Q: What does r²SCAN give for YRuH5 in Immm?
A: The enthalpy of formation is -0.43 eV atom⁻¹.

Q: What does r2SCAN+U give for Tl2BiFeO6 in C2/c?
A: The enthalpy of formation is -1.08 eV atom⁻¹.